DFT results

| Compound | Case | Theory | Remark | Result |
|---|---|---|---|---|
| reaction Cu(acac)2* → Cu(CH3C(O)CHC(CH2)O)(acac)* + H* on Al-terminated θ-CuAl2(001) precovered with 16.4 H per nm² | 1.83 nm² cell, acac: acetylacetonate | harmonic transition-state theory on rev-vdW-DF2 | this method missed its lab check on clean surfaces' barriers; the surface itself rearranges; the layer rearranges into a higher form than its reference, and a lower one may exist; the barrier may be too high, as the path starts above the reactants' lowest state; may include a further rebuilding of the surface; may be too fast, as any rise to the separated fragments isn't counted | log10 k$_{fwd}$ (s⁻¹) at 200 °C -5.6; log10 k$_{fwd}$ (s⁻¹) at 300 °C -2.5; log10 k$_{fwd}$ (s⁻¹) at 400 °C -0.3 |
| *SiH$_{2}$F$_{2}$ → *SiH$_{2}$F + *F on Mo$_{5}$Si$_{3}$(110) (Si-terminated) | - | harmonic transition-state theory on r2SCAN+rVV10//rev-vdW-DF2 | the same calculation in rev-vdW-DF2 missed its lab check on barriers; it probably has a faster way to split | log10 k$_{fwd}$ (s⁻¹) at 200 °C -2.9; log10 k$_{fwd}$ (s⁻¹) at 300 °C -0.2; log10 k$_{fwd}$ (s⁻¹) at 400 °C 1.7; log10 of the reverse rate coefficient in s⁻¹ per surface site at 300 °C, for unit coverages of the reacting species 0.4; log10 of the reactive uptake coefficient per gas-surface collision at T = 300 °C -5.0 |